First-principles data

At the PBEsol level, tetragonal CeAu₄ZnGa [I4̄m2, no. 119] shows a theoretical energy gap of 0.0 eV.
According to HSE06, a (110)-oriented surface of tetragonal Sc₅Ru₄Au [P4/mmm, no. 123] (9.1 Å thin film) has a theoretical energy gap of 0.0 eV.
At the HSE06 level, a (110)-oriented surface of cubic MnRhNiGa [F4̄3m, no. 216] (4.2 Å thin film) shows a theoretical energy gap of 0.0 eV.
According to HSE06, a (100)-oriented surface of tetragonal BaIrNiSi₂ [I4̄m2, no. 119] (4.0 Å thin film) has a theoretical energy gap of 0.0 eV.
According to LDA+SOC, trigonal Nb₂VS₆ [P3̄1m, no. 162] has a theoretical energy gap of 0.0 eV.
According to r2SCAN, a (101̄0)-oriented surface of hexagonal Zr₃Ti₃Ge₂Si [P6̄2m, no. 189] (12.1 Å thin film) has a theoretical energy gap of 0.0 eV.
According to HSE06, hexagonal Hf₆AlAs₂ [P6̄2m, no. 189] has a theoretical energy gap of 0.0 eV.
At the HSE06 level, a (010)-oriented surface of orthorhombic Ag₂In [Pnma, no. 62] (6.3 Å thin film) shows a theoretical energy gap of 0.0 eV.